{"formula": "CsKS2", "sg": "Imm2", "xc": "GGA-PBEsol", "remark": "without LO-TO splitting", "highest Γ-point phonon frequency [cm-1]": 483}
{"formula": "Sc4Al3N7", "sg": "No. 166", "xc": "GGA-PBEsol", "remark": "without LO-TO splitting", "highest Γ-point phonon frequency [cm-1]": 739}
{"formula": "LuCuSn", "sg": "No. 186", "xc": "r²SCAN", "remark": "without LO-TO splitting", "highest Γ-point phonon frequency [cm-1]": 189}
{"formula": "C54 RuAl2", "xc": "DFT-LDA", "remark": "without LO-TO splitting", "highest Γ-point phonon frequency [cm-1]": 476}
{"formula": "Pb3GeSi6", "sg": "No. 160", "xc": "r²SCAN", "remark": "without LO-TO splitting", "highest Γ-point phonon frequency [cm-1]": 454}
{"formula": "V2MoO8", "sg": "Cmm2", "case": "-1% uniaxial strain along [100]", "xc": "GGA-PBEsol", "remark": "without LO-TO splitting", "highest Γ-point phonon frequency [cm-1]": 976}
{"formula": "ordered Ga0.25Al0.75Sb0.75As0.25", "sg": "No. 25", "xc": "PBE0-1/3", "remark": "without LO-TO splitting", "highest Γ-point phonon frequency [cm-1]": 358}
{"formula": "PbMoF6", "sg": "No. 148", "xc": "GGA-PBEsol", "remark": "without LO-TO splitting", "highest Γ-point phonon frequency [cm-1]": 601}
{"formula": "PbSiGe6", "sg": "No. 82", "case": "+2% (001) biaxial strain", "xc": "GGA-PBEsol", "remark": "without LO-TO splitting", "highest Γ-point phonon frequency [cm-1]": 339}
{"formula": "Ta5Ru", "sg": "No. 12", "xc": "PET-OMat-S (machine-learned potential)", "remark": "without LO-TO splitting", "highest Γ-point phonon frequency [cm-1]": 193}
{"formula": "CoPdNi4", "sg": "No. 156", "case": "uniaxially strained by +1.2% along [11-20]", "xc": "EAM (force field)", "remark": "without LO-TO splitting", "highest Γ-point phonon frequency [cm-1]": 305}
{"formula": "GeSi3C4", "sg": "P-4m2", "case": "+3% uniaxial strain along [001]", "xc": "GGA-PBEsol", "remark": "without LO-TO splitting", "highest Γ-point phonon frequency [cm-1]": 881}
{"formula": "MgZrIrNi", "sg": "No. 216", "xc": "optB86b-vdW", "remark": "without LO-TO splitting", "highest Γ-point phonon frequency [cm-1]": 298}
{"formula": "Rb2ThAu2S4", "sg": "No. 12", "xc": "GGA-PBEsol", "remark": "without LO-TO splitting", "highest Γ-point phonon frequency [cm-1]": 287}
{"formula": "Au3TaS4", "sg": "No. 215", "xc": "DFT-LDA", "remark": "without LO-TO splitting", "highest Γ-point phonon frequency [cm-1]": 377}
{"formula": "TiMo3", "sg": "No. 123", "xc": "GGA-PBEsol", "remark": "without LO-TO splitting", "highest Γ-point phonon frequency [cm-1]": 303}
{"formula": "BaSr2Hf3O9", "sg": "P4/mmm", "xc": "GGA-PBEsol", "remark": "without LO-TO splitting", "highest Γ-point phonon frequency [cm-1]": 796}
{"formula": "PbRuTeO6", "sg": "No. 149", "xc": "HSE", "remark": "without LO-TO splitting", "highest Γ-point phonon frequency [cm-1]": 678}
{"formula": "RaS2", "sg": "No. 15", "xc": "HSE", "remark": "without LO-TO splitting", "highest Γ-point phonon frequency [cm-1]": 492}
{"formula": "Ti2CrH2", "sg": "No. 139", "xc": "r²SCAN", "remark": "without LO-TO splitting", "highest Γ-point phonon frequency [cm-1]": 1378}
{"formula": "ordered Al0.25In0.75P", "sg": "No. 221", "xc": "PET-OMat-S (machine-learned potential)", "remark": "without LO-TO splitting", "highest Γ-point phonon frequency [cm-1]": 291}
{"formula": "Ga3B4P7", "sg": "No. 119", "case": "at 6 GPa", "xc": "r²SCAN", "remark": "without LO-TO splitting", "highest Γ-point phonon frequency [cm-1]": 748}
{"formula": "AgCuIn4", "sg": "No. 123", "xc": "GGA-PBEsol", "remark": "without LO-TO splitting", "highest Γ-point phonon frequency [cm-1]": 167}
{"formula": "Sc2Au2C", "sg": "No. 166", "xc": "PET-OMat-S (machine-learned potential)", "remark": "without LO-TO splitting", "highest Γ-point phonon frequency [cm-1]": 488}